First-principles data

r2SCAN meta-GGA run on Mo (space group Im-3m), freestanding 1.1 nm (100) film, slab of 7 atomic layers, ordered N adlayer (10.1 atoms/nm²) on the top surface, 300 K, transport along [011] (remark: not checked against measurements; magnetic here, unlike the bulk, perhaps spuriously; another spin state competes) finished: ballistic conductance per unit width = 11.5 G₀/nm, Sharvin conductance per unit cross section G_Sh/A = 0.807 ×10¹⁵ S/m², (G_bal/A)/(G_bal/A)_bulk = 0.701, fraction of bulk conductivity at the same constant scattering time = 0.325, ratio of majority-spin to total ballistic conductance = 57 %
PBEsol on rescaled r2SCAN geometries run on PtSi (space group Pnma), freestanding 0.6 nm (001) film, 8-atomic-layer slab, both surfaces Si-terminated, unrelaxed spacing of 0.66 Å to the subsurface Pt layer, T = 300 K, transport along [100] (remark: not checked against measurements) finished: width-normalized ballistic conductance at ΔE_F = -0.2 eV = 3.88 G₀/nm, width-normalized ballistic conductance at ΔE_F = -0.1 eV = 3.47 G₀/nm, width-normalized ballistic conductance at ΔE_F = +0.1 eV = 3.73 G₀/nm, width-normalized ballistic conductance at ΔE_F = +0.2 eV = 3.58 G₀/nm
RPBE on rescaled r2SCAN geometries run on Al (space group Fm-3m), freestanding 1.2 nm (100) film, number of atomic layers: 6, T: 300 K, transport axis: [001] (remark: not checked against measurements) finished: width-normalized ballistic conductance at ΔE_F = -0.2 eV = 21.0 G₀/nm, width-normalized ballistic conductance at ΔE_F = -0.1 eV = 21.7 G₀/nm, width-normalized ballistic conductance at ΔE_F = +0.1 eV = 23.2 G₀/nm, width-normalized ballistic conductance at ΔE_F = +0.2 eV = 23.7 G₀/nm
r2SCAN meta-GGA run on TiN (space group Fm-3m), freestanding 0.75 nm (110) film, number of atomic layers: 5, T: 300 K, transport axis: [001] (remark: not checked against measurements) finished: width-normalized ballistic conductance at ΔE_F = -0.2 eV = 8.28 G₀/nm, width-normalized ballistic conductance at ΔE_F = -0.1 eV = 7.85 G₀/nm, width-normalized ballistic conductance at ΔE_F = +0.1 eV = 8.32 G₀/nm, width-normalized ballistic conductance at ΔE_F = +0.2 eV = 10.1 G₀/nm
r2SCAN meta-GGA run on MoP (space group P-6m2), freestanding 0.8 nm (0001) film, 5 atomic planes, Mo termination on each side, ordered O adsorption on the top surface at 5.5 atoms nm⁻², [1-100] transport at 300 K (remark: not checked against measurements) finished: width-normalized ballistic conductance at ΔE_F = -0.2 eV = 7.65 G₀/nm, width-normalized ballistic conductance at ΔE_F = -0.1 eV = 7.88 G₀/nm, width-normalized ballistic conductance at ΔE_F = +0.1 eV = 4.41 G₀/nm, width-normalized ballistic conductance at ΔE_F = +0.2 eV = 4.39 G₀/nm
PBEsol on rescaled r2SCAN geometries run on W (space group Im-3m), freestanding 0.67 nm (110) film, number of atomic layers: 3, T: 300 K, transport axis: [001] (remark: not checked against measurements) finished: ballistic conductance per unit width = 12.4 G₀/nm, Sharvin conductance per unit cross section G_Sh/A = 1.44 ×10¹⁵ S/m², (G_bal/A)/(G_bal/A)_bulk = 1.45, fraction of bulk conductivity at the same constant scattering time = 1.10
PBEsol on rescaled r2SCAN geometries run on Cu (space group Fm-3m), freestanding 0.76 nm (110) film, slab of 6 atomic layers, ordered H adlayer (5.5 atoms/nm²) on the top surface, 300 K, transport along [001] (remark: not checked against measurements) finished: ballistic conductance per unit width = 7.28 G₀/nm, Sharvin conductance per unit cross section G_Sh/A = 0.746 ×10¹⁵ S/m², (G_bal/A)/(G_bal/A)_bulk = 0.667, fraction of bulk conductivity at the same constant scattering time = 0.584, fraction of the adsorbate-free film's ballistic conductance along the same lattice direction = 0.704
PBEsol on rescaled r2SCAN geometries run on WSi2 (space group I4/mmm), free-standing 0.68 nm thick (110) film, 3 atomic layers, with 5.6 N atoms/nm² adsorbed in an ordered layer on the top face, 300 K, current along [1-1-1] (remark: not checked against measurements) finished: width-normalized ballistic conductance at ΔE_F = -0.2 eV = 6.82 G₀/nm, width-normalized ballistic conductance at ΔE_F = -0.1 eV = 6.38 G₀/nm, width-normalized ballistic conductance at ΔE_F = +0.1 eV = 5.96 G₀/nm, width-normalized ballistic conductance at ΔE_F = +0.2 eV = 4.93 G₀/nm
PBEsol on rescaled r2SCAN geometries run on Ta (space group Im-3m), freestanding 1.17 nm (110) film, slab of 5 atomic layers, ordered O adlayer (6.5 atoms/nm²) on the top surface, 300 K, transport along [001] (remark: not checked against measurements) finished: ballistic conductance per unit width = 21.0 G₀/nm, Sharvin conductance per unit cross section G_Sh/A = 1.40 ×10¹⁵ S/m², (G_bal/A)/(G_bal/A)_bulk = 0.757, fraction of bulk conductivity at the same constant scattering time = 0.565, fraction of the adsorbate-free film's ballistic conductance along the same lattice direction = 0.836
RPBE on rescaled r2SCAN geometries run on CoSi (space group P213), free-standing 0.51 nm thick (111) film, 8 atomic layers, unlike faces with the top one Co-terminated and cut 0.71 Å above the next Si layer, 300 K, current along [10-1] (remark: not checked against measurements; a lower magnetic state may have been missed; functionals differ widely on its moments) finished: width-normalized ballistic conductance at ΔE_F = -0.2 eV = 1.78 G₀/nm, width-normalized ballistic conductance at ΔE_F = -0.1 eV = 1.38 G₀/nm, width-normalized ballistic conductance at ΔE_F = +0.1 eV = 3.00 G₀/nm, width-normalized ballistic conductance at ΔE_F = +0.2 eV = 2.58 G₀/nm
RPBE on rescaled r2SCAN geometries run on Nb (space group Im-3m), freestanding 0.66 nm (100) film, number of atomic layers: 4, T: 300 K, transport axis: [011] (remark: not checked against measurements; functionals differ widely on its moments) finished: width-normalized ballistic conductance at ΔE_F = -0.2 eV = 9.92 G₀/nm, width-normalized ballistic conductance at ΔE_F = -0.1 eV = 9.45 G₀/nm, width-normalized ballistic conductance at ΔE_F = +0.1 eV = 10.2 G₀/nm, width-normalized ballistic conductance at ΔE_F = +0.2 eV = 10.2 G₀/nm
RPBE on rescaled r2SCAN geometries run on Al3Sc (space group Pm-3m), free-standing 1.89 nm thick (111) film, 8 atomic layers, with 3.5 O atoms/nm² adsorbed in an ordered layer on the top face, 300 K, current along [1-21] (remark: not checked against measurements) finished: width-normalized ballistic conductance at ΔE_F = -0.2 eV = 9.57 G₀/nm, width-normalized ballistic conductance at ΔE_F = -0.1 eV = 8.85 G₀/nm, width-normalized ballistic conductance at ΔE_F = +0.1 eV = 8.01 G₀/nm, width-normalized ballistic conductance at ΔE_F = +0.2 eV = 8.73 G₀/nm